HSE06 gives DB_In (back bonds to 2 As + 1 O) near the HfO2/InAs interface on the In-terminated (001) face of InAs (0.3 Å into the InAs from interface 1, the upper cation-terminated (001) face of InAs against HfO2, total charge +1, reaction: In-H + H on an anion → bare In + H2) (remark: one path at one site in one model; the atom ends bonded to another, not bare; an end point may not be fully relaxed; not checked against measurements) a final-state energy relative to the isolated neutral dangling bond, gas-phase H2 and a hole at the InAs VBM of -0.84 eV.